DFT results

Within HSE06 on r²SCAN geometries, an H atom (neighbours Zn at 1.59 Å (which has 3 O), Zn at 1.77 Å (3 O); nearest O at 2.84 and 2.90 Å) at an O vacancy holding two H (charge 0; as two H on metals; the missing O was bonded to 1 Ga and 3 Zn; nearest metals Zn at 1.7 Å, Zn at 1.9 Å, Zn at 2.5 Å, Ga at 3.1 Å and In at 3.4 Å) in InGaZnO4 in the amorphous phase (remark: such values missed their lab check, which had only other elements; a learned potential made the glass) is found to have a ²H quadrupole coupling C_Q (eQV_zz/h) of 0.053 MHz and a quadrupole asymmetry parameter η of 0.66.

An H atom (neighbours In at 1.82 Å (which has 5 O), In at 2.28 Å (4 O); nearest O at 2.51 and 2.68 Å) at an O vacancy holding two H (charge 0; as two H on metals; the missing O was bonded to 4 In; nearest metals In at 2.1 Å, In at 2.2 Å, In at 2.7 Å, In at 3.0 Å and In at 3.5 Å) in amorphous In-Zn-O with In:Zn = 2:1 was studied in LAK on r²SCAN geometries (remark: such values missed their lab check, which had only other elements; a learned potential made the glass; the structure isn't a minimum in HSE06), where its ²H quadrupole coupling C_Q (eQV_zz/h) equals 0.051 MHz and its quadrupole asymmetry parameter η equals 0.09.

An H atom (neighbours In at 1.74 Å (which has 4 O); nearest O at 2.67 and 2.82 Å) at an O vacancy holding one H (charge -1; as H on metal; the missing O was bonded to 3 In; nearest metals In at 2.1 Å, In at 2.1 Å, In at 2.2 Å, Ga at 3.3 Å and In at 3.3 Å) in amorphous mixed oxide of indium, gallium and zinc in the atomic proportions 2:1:2 was studied in r²SCAN (remark: such values missed their lab check, which had only other elements; a learned potential made the glass; metals trap two of the electrons, and in HSE06 such forms are almost never as stable as charge +1), where its ²H quadrupole coupling C_Q (eQV_zz/h) equals 0.061 MHz and its quadrupole asymmetry parameter η equals 0.06.

Within LAK on r²SCAN geometries, an H atom (neighbours In at 1.73 Å (which has 3 O), Zn at 1.91 Å (4 O); nearest O at 2.31 and 2.60 Å) at interstitial H (charge -1; as H on metal; nearest metals In at 1.7 Å, Zn at 1.9 Å, Ga at 2.3 Å, Ga at 2.9 Å and In at 3.3 Å) in amorphous mixed oxide of indium, gallium and zinc in the atomic proportions 1:3:2 (remark: such values missed their lab check, which had only other elements; a learned potential made the glass; usually not the lowest form at this charge) is found to have a ²H quadrupole coupling C_Q (eQV_zz/h) of 0.076 MHz and a quadrupole asymmetry parameter η of 0.21.

An H atom (of a hydroxyl; nearest O at 0.971 and 2.07 Å; its O has Ga at 1.88 Å (which has 5 O), In at 2.21 Å (6 O)) at interstitial H (charge +1; as a hydroxyl; nearest metals Ga at 2.4 Å, In at 2.4 Å, Zn at 2.5 Å, Ga at 2.6 Å and Ga at 2.9 Å) in amorphous mixed oxide of indium, gallium and zinc in the atomic proportions 2:3:1 was studied in LAK on r²SCAN geometries (remark: such values missed their lab check, which had only other elements; a learned potential made the glass), where its ²H quadrupole coupling C_Q (eQV_zz/h) equals 0.276 MHz and its quadrupole asymmetry parameter η equals 0.07.

An H atom (neighbours Ga at 1.57 Å (which has 3 O), Zn at 2.11 Å (4 O); nearest O at 2.51 and 2.59 Å) at an O vacancy holding two H (charge +2; as one H on metal and a hydroxyl; the missing O was bonded to 2 Ga and 2 Zn; nearest metals Ga at 1.8 Å, Zn at 2.2 Å, Ga at 2.3 Å, Zn at 2.5 Å and Ga at 3.2 Å) in amorphous Ga-Zn-O with Ga:Zn = 5:1 was studied in r²SCAN (remark: such values missed their lab check, which had only other elements; a learned potential made the glass), where its ²H quadrupole coupling C_Q (eQV_zz/h) equals 0.068 MHz and its quadrupole asymmetry parameter η equals 0.12.

An H atom (of a hydroxyl; nearest O at 0.967 and 2.22 Å; its O has In at 2.15 Å (which has 5 O), In at 2.22 Å (5 O), In at 2.44 Å (6 O)) at interstitial H (charge -1; as a hydroxyl; nearest metals In at 2.5 Å, In at 2.5 Å, In at 2.6 Å, In at 2.8 Å and In at 2.8 Å) in In2O3 in the amorphous phase was studied in LAK on r²SCAN geometries (remark: such values missed their lab check, which had only other elements; a learned potential made the glass; it may ionize in a larger cell; metals trap two of the electrons, and in HSE06 such forms are almost never as stable as charge +1; includes a lasting rearrangement of the glass), where its ²H quadrupole coupling C_Q (eQV_zz/h) equals 0.291 MHz and its quadrupole asymmetry parameter η equals 0.02.

An H atom (of a hydroxyl; nearest O at 0.993 and 1.78 Å; its O has In at 2.24 Å (which has 5 O), In at 2.25 Å (6 O), In at 2.37 Å (6 O)) at interstitial H (charge -1; as a hydroxyl; nearest metals In at 2.6 Å, In at 2.8 Å, In at 2.9 Å, Ga at 3.0 Å and In at 3.1 Å) in amorphous mixed oxide of indium, gallium and zinc in the atomic proportions 2:2:1 was studied in HSE06 on r²SCAN geometries (remark: such values missed their lab check, which had only other elements; a learned potential made the glass; the structure isn't a minimum in HSE06; metals trap two of the electrons, and in HSE06 such forms are almost never as stable as charge +1; includes a lasting rearrangement of the glass), where its ²H quadrupole coupling C_Q (eQV_zz/h) equals 0.214 MHz and its quadrupole asymmetry parameter η equals 0.07.

Within LAK on r²SCAN geometries, an H atom (neighbours In at 2.13 Å (which has 5 O), In at 2.17 Å (4 O), In at 2.17 Å (5 O); nearest O at 2.55 and 2.56 Å) at interstitial H (charge -1; as H on metal; nearest metals In at 2.1 Å, In at 2.2 Å, In at 2.2 Å, In at 2.9 Å and Zn at 2.9 Å) in amorphous mixed oxide of indium, gallium and zinc in the atomic proportions 5:1:6 (remark: such values missed their lab check, which had only other elements; a learned potential made the glass; usually not the lowest form at this charge) is found to have a ²H quadrupole coupling C_Q (eQV_zz/h) of -0.015 MHz and a quadrupole asymmetry parameter η of 0.25.

Within r²SCAN, an H atom (neighbours Ga at 1.73 Å (which has 4 O), Ga at 1.83 Å (4 O); nearest O at 2.50 and 2.53 Å) at an O vacancy holding two H (charge +2; as one H on metal and a hydroxyl; the missing O was bonded to 3 Ga; nearest metals Ga at 1.6 Å, Ga at 2.0 Å, Ga at 2.3 Å, Zn at 3.1 Å and Ga at 3.2 Å) in amorphous Ga-Zn-O with Ga:Zn = 2:1 (remark: such values missed their lab check, which had only other elements; a learned potential made the glass) is found to have a ²H quadrupole coupling C_Q (eQV_zz/h) of 0.057 MHz and a quadrupole asymmetry parameter η of 0.28.

Within HSE06 on r²SCAN geometries, an H atom (neighbours In at 1.83 Å (which has 4 O), In at 1.97 Å (4 O); nearest O at 2.40 and 2.46 Å) at interstitial H (charge -1; as H on metal; nearest metals In at 1.8 Å, In at 2.0 Å, Ga at 2.4 Å, In at 2.9 Å and In at 3.5 Å) in amorphous In-Ga-O with In:Ga = 3:1 (remark: such values missed their lab check, which had only other elements; a learned potential made the glass; usually not the lowest form at this charge; includes a lasting rearrangement of the glass; the sign means little, as η is near 1) is found to have a ²H quadrupole coupling C_Q (eQV_zz/h) of 0.041 MHz and a quadrupole asymmetry parameter η of 0.88.

Within LAK on r²SCAN geometries, an H atom (neighbours Ga at 1.64 Å (which has 3 O), Ga at 1.86 Å (4 O), Zn at 2.18 Å (4 O); nearest O at 2.49 and 2.55 Å) at an O vacancy holding two H (charge +2; as one H on metal and a hydroxyl; the missing O was bonded to 2 Ga and 1 Zn; nearest metals Ga at 1.8 Å, Ga at 1.9 Å, Zn at 2.1 Å, Ga at 2.5 Å and Ga at 3.7 Å) in amorphous mixed oxide of indium, gallium and zinc in the atomic proportions 2:1:1 (remark: such values missed their lab check, which had only other elements; a learned potential made the glass) is found to have a ²H quadrupole coupling C_Q (eQV_zz/h) of 0.086 MHz and a quadrupole asymmetry parameter η of 0.16.